Simulation summary

compound; symmetry; system; method; remark; maximum atomic magnetic moment [μB]; algebraically smallest magnetic moment on any atom (largest moment defined as positive) [μB]; signed sum of atomic magnetic moments in the 2-atom cell [μB]
ScAl; Pm3̄m; freestanding 0.24-nm-thick (110)-oriented thin film, number of atomic layers N = 1; PBEsol on rescaled r²SCAN geometries; the relaxation wasn't fully converged; 0.16; 0.02; 0.18